formula & symmetry & functional & r2SCAN+U Reuss bulk modulus BR at 300 K [GPa] \\
\hline
MnInO3 & P63cm & r2SCAN+U, Reuss's bound at 300 K & 176.4 \\
EuCu3O4 & Pm-3n, cubic & r2SCAN+U, Reuss's bound at 300 K & 156.0 \\